Simulation summary

Q: What does Meep, on r²SCAN with the gap of HSE06 give for SrPbTi2O6 (P4/mmm, no. 123)?
A: The efficiency of a flat lens's zone at 633 nm is 60.5 %.

Q: What does Meep, on r²SCAN with the gap of HSE06 give for Zn2TiO4 (P4322)?
A: The efficiency of a flat lens's zone at 633 nm is 34.5 %.

Task: estimate the Meep, on r²SCAN with the gap of HSE06 result for Zn4Ta2O9 (P-3c1, no. 165).
Answer: efficiency of a flat lens's zone at 633 nm 30 %

Q: What does Meep, on r²SCAN with the gap of HSE06 give for beta-lithium metatitanate?
A: The efficiency of a flat lens's zone at 633 nm is 31.3 %.